| Compound | Functional | Remark | Result |
|---|---|---|---|
| trigonal SrMg₂Sb₂ (0001) covered by trigonal ZrS₂ (0001) | r2SCAN+rVV10 | - | work of separation 0.562 J/m²; shortest distance across 2.60 Å; interface dipole 1.48 eV |
| rhombohedral MoS₂ (0001) covered by monoclinic Zn₂V₂O₇ (110) | r2SCAN+rVV10 | - | work of separation 0.272 J/m²; shortest distance across 2.91 Å; interface dipole 0.0777 eV |
| Fm-3m CaSe(100) on P-62m CaAgP(10-10) | r2SCAN+rVV10 | - | work of separation 0.930 J/m²; shortest distance across 2.78 Å; interface dipole -0.878 eV |
| orthorhombic Ag₂BaSnS₄ (001) covered by triclinic Ca₂V₂O₇ (101) | r2SCAN+rVV10 | - | work of separation 0.675 J/m²; shortest distance across 2.64 Å; interface dipole -1.01 eV |
| Cmc21 K2Se3(110) on P-3m1 AgScSe2(0001), fit 2 | r2SCAN+rVV10 | - | work of separation 0.766 J/m²; shortest distance across 2.53 Å; interface dipole -0.753 eV |
| Fm-3m Ag(111) on I41/amd TbPO4(110) | r2SCAN+rVV10 | this method failed a lab check: work of separation | work of separation 0.611 J/m² |
| orthorhombic GeS (001) covered by rhombohedral SrZrN₂ (10-14) | r2SCAN+rVV10 | - | work of separation 1.12 J/m²; shortest distance across 1.85 Å |
| hexagonal MoSe₂ (0001) covered by tetragonal BaAl₂Te₄ (100) | r2SCAN+rVV10 | - | work of separation 0.196 J/m²; shortest distance across 3.66 Å; interface dipole -0.114 eV |
| hexagonal SrIn₂P₂ (0001) covered by SnSe (010) (Cmcm) | r2SCAN+rVV10 | - | work of separation 0.858 J/m²; shortest distance across 2.66 Å; interface dipole -0.556 eV |
| tetragonal GeO₂ (100) covered by cubic FeSi (100) | r2SCAN+rVV10 | - | work of separation 1.70 J/m²; shortest distance across 1.65 Å; interface dipole -1.45 eV |
| I4/mmm WSi2(001) on Fm-3m Al(100) | r2SCAN+rVV10 | - | work of separation 2.58 J/m²; shortest distance across 2.42 Å; contact potential 0.267 eV |
| Ni(111) on VC(001) (rock salt structure) | r2SCAN+rVV10 | - | work of separation 3.40 J/m²; work of adhesion (at most twice the metal's surface energy) 3.40 J/m²; contact angle 67.9 degrees; spacing 1.72 Å |